## NbO4Ti (I-4m2, tetragonal), (100) slab, 7.8 Å thick film
PBEsol results
⟨dNN⟩: 1.878 angstrom
slab thickness d between the centres of the outermost atoms: 6.195 angstrom
smallest interatomic separation: 1.785 angstrom